DFT results

r2SCAN predicts that a FeCoGa(100) slab [#107] (5.7 Å film) (remark: doubtful) has a spin polarisation of the electronic states near the Fermi level of -39.60 %.
PBEsol predicts that In3TiSn2O6 [#12] (remark: doubtful) has a spin polarisation of the electronic states near the Fermi level of -0.86 %.